formula & space group & system & measured & method & remark & result \\
\hline
Fe2Hf & Fd-3m & - & - & DFT (r2SCAN) & - & DOS within ~0.2 eV of EF 0.478 states/eV per atom; spin polarization near the Fermi level -1.95 %; highest spin moment of any atom 2.392 μB \\
WC & P4/nmm & - & - & BEEF-vdW & - & DOS within ~0.2 eV of EF 0.490 states/eV per atom; average Fermi velocity 7.014 10⁵ m/s \\
Ge3Pb5 & Fmm2 & - & - & WC & - & DOS within ~0.2 eV of EF 0.250 states/eV per atom \\
MoVSnS6 & P3m1 & at p = 1 GPa & - & WC & - & DOS within ~0.2 eV of EF 0.307 states/eV per atom; spin polarization near the Fermi level 42.73 %; highest spin moment of any atom 1.058 μB \\
Ni5Ir & C2/m & - & - & MS-PBEl & - & DOS within ~0.2 eV of EF 1.234 states/eV per atom; spin polarization near the Fermi level -47.97 %; highest spin moment of any atom 0.825 μB \\
C15 Fe2Zr & Fd-3m & - & ordered moment 1.56 μB (MgCu2 type, for Fe) & HISS & - & DOS within ~0.2 eV of EF 0.379 states/eV per atom; spin polarization near the Fermi level 50.12 %; highest spin moment of any atom 2.936 μB \\
NiRu9 & P-6m2 & -3.6% equibiaxial strain in (0001) & - & LDA (VWN) & doubtful: the k-mesh, or the interpolation on it, may be too coarse & DOS within ~0.2 eV of EF 0.880 states/eV per atom \\
Sn2TaS6 & R-3 & keeping the VSn2S6 lattice & - & DFT (LDA) & - & DOS within ~0.2 eV of EF 0.211 states/eV per atom \\
Cd4PbTe5 & R-3m & at 4.5 GPa & - & r2SCAN+SOC & doubtful & DOS within ~0.2 eV of EF 0.200 states/eV per atom \\
Sn4Ta2Sc & I4/mmm & - & - & MS-PBEl & - & DOS within ~0.2 eV of EF 0.699 states/eV per atom \\
SnSi3C2Ge2 & Cm & at p = 3 GPa & - & DFT (r2SCAN) & - & DOS within ~0.2 eV of EF 0.214 states/eV per atom \\
NbS2 & R-3m & -3% strain along [11-20], no Poisson relaxation & - & HSE06+D3(BJ) & - & DOS within ~0.2 eV of EF 0.423 states/eV per atom; average Fermi velocity 6.007 10⁵ m/s; elastic strain energy 10.63 meV/atom; uniaxial stress (+ tensile, − compressive) -6.301 GPa \\
GaAu2Mg & P63/mmc & +1% equibiaxial strain in (11-20) & - & DFT (PBEsol) & - & DOS within ~0.2 eV of EF 0.219 states/eV per atom; elastic strain energy 1.399 meV/atom; avg. in-plane stress (+ = tension) 1.377 GPa \\
GaAl3Ir2Zr2 & Cm & +3% equibiaxial strain in (010) & - & DFT (PBEsol) & - & DOS within ~0.2 eV of EF 0.438 states/eV per atom; elastic strain energy 16.25 meV/atom; avg. in-plane stress (+ = tension) 4.830 GPa \\
LiIrSn2 & Cmcm & - & - & DFT (r2SCAN) & - & DOS within ~0.2 eV of EF 0.347 states/eV per atom \\
Cu2Cr4CN & Pmm2 & +1.5% strain along [001], no Poisson relaxation & - & DFT (r2SCAN) & doubtful & DOS within ~0.2 eV of EF 0.637 states/eV per atom; spin polarization near the Fermi level 31.47 %; highest spin moment of any atom 2.744 μB \\